Calculations on the etch step Br(g) → Br (on the site's own Si), with the surface's Si-Si parted (the first reaction of Br• near the Si-Si chain bond of (*Si)(*SiF)SiF2; once the site has reacted with 1 F2) on mono-F-terminated Si(110), one F per top-layer Si (cell area 1.25 nm²) with rev-vdW-DF2//r²SCAN+rVV10 (remark: not checked against measurements; without the halogen atom's spin-orbit coupling) yield a reaction energy ΔE_r from the isolated reactants to the product of -1.64 eV.
Calculations on a carbon-on-aluminum substitution in ordered Ga0.875Al0.125As [F-43m, no. 216] (atomically ordered alloy) with DD-RSH-CAM (remark: this method missed its lab check) yield a most positive thermodynamically stable charge state of 1 e and a lowest stable charge state of -1 e.
Calculations on a Pca2_1 Hf0.5Zr0.5O2(111) ferroelectric capacitor with Pt(111) electrodes under short-circuit boundary conditions (6 cation planes thick, ordered alloy, fcc Pt strained to fit the film, abrupt single-domain model, polarization counted from cubic fluorite, with 1/2 N added for each outermost cation at its top interface, at the bottom electrode) with r²SCAN+rVV10 (remark: this method missed its lab check; an electrode reconstructed; includes any change in the interface's bonding) yield a change in electron Schottky barrier height on polarization reversal (P away from minus toward the electrode) of -0.02 eV and an effective screening length of the electrodes of -0.003 Å.
Calculations on tetragonal SrTiO3(001) (SrO termination), clean at the outset, after O→F exchange of 9.9 O per nm² with 2 F per O removed (cell area 1.21 nm²) with r²SCAN+rVV10 (remark: a rebuilt layer, which a real surface needn't reach; from a provisional projection) yield an avg. ICOHP (Ti–O back bonds, intact), before modification, surface Ti binding 2 added F of -4.42 eV and a mean ICOHP per intact Ti–O back bond in the modified surface, surface Ti carrying 2 added F of -5.18 eV.
Calculations on C on Al's site next to Si on Al's site in α-Al2O3 [R-3c] (in its lowest form at each charge) with r2SCAN meta-GGA (remark: not checked against measurements) yield a lowest principal value of the force dipole tensor at defect charge q = 0 (positive when it dilates the crystal) of -7.9 eV, a P_2 (q = 0), elastic dipole tensor eigenvalue with P_1 ≤ P_2 ≤ P_3 (positive for expansion) of -7.9 eV and a largest eigenvalue of the defect force-dipole tensor at charge 0 (positive when the defect expands the lattice) of 0.7 eV.
Calculations on the band of the Hf-N stretch of NH bonded to C and Hf (mixed with the skeletal bend at C bonded to two C and N; skeletal bend at Hf bonded to N and six O; the lower in wavenumber of 2 such; one mode per cell) at the reacting site after the step OH* + aniline → NHPh* + H2O on hydroxylated (-111) surface of monoclinic HfO2 with 2.3 terminal OH/nm² and 2.3 bridging OH/nm² (simulation cell of 1.3 nm²) with r²SCAN+rVV10 (remark: the product may have lower forms) yield a mean bond distance of the stretching bonds of 2.137 Å and a Cartesian interatomic force constant along the bond of 9.2 eV/Å².
Calculations on Ga-substituted polar orthorhombic ZrO2 with Ga on 6.25% of cation sites and 1.56% of the O sites vacant to compensate it (Zr30Ga2O63 SQS (one configuration), (111) film strained biaxially by 0%, collective polarization reversal with role reversal of polar and spacer layers) with HSE06 on r²SCAN+rVV10 geometries (remark: not checked against measurements) yield a transition-state energy for polarization switching, relative to the initial polar state of 26.0 meV per formula unit.
Calculations on the second transition state in the aqueous cleavage of the Sn-O bond of Sn(OH)3-OSn(OH)2CH3 (a cluster model of a tin-oxo resist) by HF (3 further explicit waters, etchant at 1 mol/L, a path on which the metal first binds the new group; at this point: Sn-O breaks) with ωB97M-V/SMD//B3LYP-D4 yield a Wiberg bond index of the Sn–O bond to the leaving group of 0.04, an IAO net charge q(Sn) of the central atom of 2.01 e and a charge of the departing O atom in the intrinsic atomic orbital basis of -0.93 e.
Calculations on an In atom (bonded to 5 O; to 6 O without the defect; 2.56 Å from the defect) at an O vacancy (charge +2; the missing O was bonded to 3 In and 1 Ga; nearest metals In at 1.9 Å, In at 2.2 Å, Ga at 2.4 Å, In at 2.6 Å and In at 3.3 Å) in amorphous In-Ga mixed oxide with a molar In-to-Ga ratio of 3:1 with r2SCAN meta-GGA (remark: not checked against measurements; a learned potential made the glass; without the cell's charged background, about 0.2 eV higher per unit of positive charge; with the core hole its sign may differ) yield an initial-state In 1s binding energy relative to the average for indium in the defect-free film of 0.56 eV and an In 1s binding energy shift in the initial-state approximation, relative to the same atom without the defect of 0.53 eV.
With RPBE on rescaled r²SCAN geometries, we obtain for interstitial hydrogen (H_i) diffusion in tantalum disilicide [P6222, no. 180] (remark: not checked against measurements) a [001] migration barrier ΔE_mig without zero-point vibrational energy (ZPVE) of 0.41 eV and a diffusion barrier along [001] with r2SCAN zero-point correction of 0.40 eV.
Calculations on N on S's site next to O on S's site in 2H-MoS2 [P63/mmc] (2H polytype, at the measured lattice, charge -1, C3v symmetry, atom: the defect's N, with 3 Mo and 1 O as neighbours) with r2SCAN meta-GGA yield a highest single-atom vibrational wavenumber with all other atoms frozen of 610 1/cm, a second-highest vibrational wavenumber from the single-atom partial Hessian (all other atoms frozen) of 523 1/cm and a lowest principal Einstein frequency of the atom with the rest of the lattice held fixed of 519 1/cm.
With HSE06 hybrid DFT, we obtain for a Si vacancy near the interface of HfO2/SiO2 on Si(001) (7.2 Å into the Si from interface 1, the upper (001) face of Si against SiO2, at a site bonded to 4 Si) (remark: one site in one model; the defect moves or rebonds away from this site; this method missed its lab check) an isotropic HFCC (29Si) of the atom with the largest spin population, charge state -1 of -297.8 MHz.